According to PET-OMat-S (machine-learned potential), Pt2NiPdSi4 (No. 6) has an atomic volume of 14.5 Å3/atom.
According to PET-OMat-S (machine-learned potential), germanium(IV) nitride (No. 220) has a ΔE_f of -0.05 eV/atom. In the lab, Ge3N4 (phase not stated) shows a formation enthalpy of -15.1 kcal/mol (298 K).
According to r2SCAN, tantalum(IV) oxide (No. 141) has a lattice parameter a of 4.017 Å, a cell parameter along the c axis of 8.769 Å, a density ρ of 9.995 g/cm³, an average nearest-neighbour interatomic distance of 2.009 Å and a shortest interatomic distance d_min of 2.009 Å. Experimentally, TaO2 (phase not stated) has a density of 10 g/cm³ (tetragonal).
At the PBEsol level, a neutral O vacancy in KRbSn2O3 (R-3m) (28-atom cell, from the pure elements) shows a formation enthalpy of 3.99 eV.